Simulation summary

LiPdGa2 [#225] was studied in SG4, where its E_f equals -0.56 eV/atom.

Within DFT-PBEsol, Fe6PbSi [#123] is found to have an E_f of 0.05 eV/atom.

NbVF6 [I4/mmm] was studied in AM05 (remark: doubtful: it includes the strain energy of another functional's geometry), where its E_f equals -2.74 eV/atom.

Within WC, MgGaAlS2Te2 [#1] (remark: doubtful: it includes the strain energy of another functional's geometry) is found to have an E_f of -0.74 eV/atom.

Within PET-OMat-S (machine-learned potential), Ca2RuGaN [#123] is found to have an E_f of -0.52 eV/atom.

Within DFT-HSE06, Co2In2Ge [#164] is found to have an E_f of 0.19 eV/atom.

Within DFT-PBEsol, BaHgPH [#129] is found to have an E_f of -0.49 eV/atom.

Zr5NbC2N4 [#187] was studied in DFT-r2SCAN, where its E_f equals -1.45 eV/atom.

Within r2SCAN+D3(BJ), ZnSb2Te [#160] is found to have an E_f of -0.18 eV/atom.

Within PET-MAD-S 1.6 (machine-learned potential), In2CuAu [#38] (remark: doubtful: it relaxed to a cell whose proportions differ from the given one's by over 8%) is found to have an E_f of -0.06 eV/atom.

Au2SnIn [#225] was studied in DFT-PBEsol, where its E_f equals -0.06 eV/atom.

LiAgGa2Se3Te [P1] was studied in DFT (LDA) (remark: doubtful: it includes the strain energy of another functional's geometry), where its E_f equals -0.57 eV/atom.